DFT results

Q: What does PET-OMat-S (machine-learned potential) give for Pt₂NdSi₂ in I4/mmm, #139?
A: The formation energy is -1.03 eV atom⁻¹.